Crystal  Space group  System  Functional  Remark  Result
am-Ga2O3  -  O atom (bonded to 3 Ga; 2.43 Å from the defect) at an O vacancy with one H 2.1 Å away (charge -1; as H on metal; the missing O was bonded to 3 Ga; the metals nearest to the vacant site are Ga at 1.4 Å, Ga at 1.6 Å, Ga at 2.2 Å, Ga at 3.2 Å and Ga at 3.6 Å)  r²SCAN  not checked against measurements; a learned potential made the glass; metals trap two of the electrons; without the cell's charged background, about 0.2 eV higher per unit of positive charge; with the core hole its sign may differ  initial-state O 1s core-level shift (CLS) from the mean O binding energy in the defect-free film 0.07 eV; O 1s binding energy shift without final-state effects, relative to the same atom in the absence of the defect -0.58 eV
CH2CH2OH* on C6H6-precovered Mo(110), 1.7 C6H6 nm⁻²  -  1.75 nm² cell  rev-vdW-DF2  -  smallest bond length between C of the adsorbate and Mo of the surface 2.28 Å; smallest bond length between H of the adsorbate and Mo of the surface 2.13 Å; smallest bond length between O of the adsorbate and Mo of the surface 2.32 Å; d_max(C-H) within the adsorbate 1.14 Å; C-C bond length of the adsorbed species 1.52 Å; C–O bond distance in the adsorbate 1.46 Å
Ge(110) surface with its remaining dangling bonds terminated by H  -  reaction I* + H* → HI(g) (recombinative desorption) at two top atoms that face each other across a trough (Ge-I and Sn-H), 1.36 nm² cell  RPBE//r2SCAN+rVV10  not checked against measurements  E_rxn to fully separated products 1.38 eV
cubic BeCu  Pm-3m  in shear on (112) along [-1-11], other stresses relaxed  RPBE  the same calculation in r2SCAN missed its lab check; the structure may change to another form before the highest stress  ideal shear strength (first maximum of the true stress) 4.20 GPa